Simulation summary

2×1-reconstructed silicon (100) surface with each dimer capped by one NH2 and one H, every NH2 at the same end along the row, reaction N-H* + AlMe2(OiPr) → N-AlMe(OiPr)* + CH4 (first ligand exchange), cell area 1.18 nm²
functional: HSE06-D3(BJ)//r2SCAN+rVV10
remark: its k-points omit Γ, so the gap may be too wide
calculated thin-slab band gap including surface states before the reaction: 1.96 eV
E_HOMO (slab, vs. vacuum, before reaction): -4.84 eV
pre-reaction slab LUMO (vs. vacuum): -2.87 eV
calculated transition-state bandgap of the thin slab with surface states included: 1.99 eV
calculated energy gap of the reacted thin slab including surface states once any gaseous product has left: 1.98 eV
top of the slab's occupied states referenced to vacuum after the step once any gaseous product has left: -4.39 eV

(0001) surface of β-Si3N4 terminated by NH2 (6.0 nm⁻²) and NH (6.0 nm⁻²), etch step (*N)2(*NH)Ge(NH2) + HF(g) + H2O(g) → (*N)2(*NH)GeF + H2O(g) + NH3(g) (HF replacing NH2, with H2O as the proton's relay; Ge in place of the reacting Si atom), cell area 1.50 nm²
functional: HSE06-D3(BJ)//r2SCAN+rVV10
calculated band gap of the thin slab before the reaction step, including surface states: 4.15 eV
HOMO level of the slab before the etch step (E_vac = 0): -4.89 eV
E_LUMO (slab, before reaction, vs. vacuum): -0.75 eV
calculated thin-slab E_gap incl. surface states after reaction and desorption of any volatile product: 4.39 eV
position of the slab's highest occupied electronic level after the step and loss of any gaseous product (vacuum level set to zero): -5.09 eV
vacuum-aligned lowest unoccupied level of the product slab, free of gaseous products: -0.70 eV

low-cristobalite SiO2(101) carrying 4.9 single silanol (≡Si–OH) sites per nm², etch step (*CH2)2(*O)SiF + HCl(g) → (*CH2)2SiClF + *OH (HCl breaking the Si-O back bond; CH2 in place of two of the site's O neighbours), cell area 1.63 nm²
functional: HSE06-D3(BJ)//r2SCAN+rVV10
remark: the saddle covers only a later part of the step; the saddle covers only part of the step
calculated transition-state bandgap of the thin slab with surface states: 5.88 eV